crystal; space group; case; functional; result
PtSeTe; #156; 2D sheet, 3 layers; PBE+D3(BJ); density of states within about 0.2 eV of the Fermi level 0.269 states/eV per atom
Fe2Ni3(100) slab; #12; 7.1 Å film; r²SCAN; "density of states within about 0.2 eV of the Fermi level 0.896 states/eV per atom; spin polarisation near the Fermi level -67.72 %; largest spin moment on one atom 3.044 μB"
MnSiSb2(11-20) slab; #156; 6.0 Å film; GGA-PBEsol; "density of states within about 0.2 eV of the Fermi level 0.459 states/eV per atom; spin polarisation near the Fermi level 40.07 %; largest spin moment on one atom 3.784 μB"
Y3Au2(100) slab; #127; 8.0 Å film; r²SCAN; density of states within about 0.2 eV of the Fermi level 1.113 states/eV per atom